Computed values

With PBEsol, we obtain for Al3B5N8 [Cm] (uniaxial strain ∥ [100]: +1%) (remark: doubtful) a direction-averaged hole mass mh (harmonic mean) of 0.758 m₀. Calculations on Al4N3F3 [C2] (+2% (001) biaxial strain) with PBEsol yield a direction-averaged hole mass mh (harmonic mean) of 2.131 m₀.